rev-vdW-DF2 run on tetragonal BiFeO3, P = 2 GPa finished: maximum atom-resolved spin moment = 3.627 μ_B; vs observed: BiFeO3 (R3c) at ambient pressure: ordered moment = 3.75 μB (for Fe)
DFT (PBE) run on ZrMnAs (Pnma) finished: maximum atom-resolved spin moment = 2.250 μ_B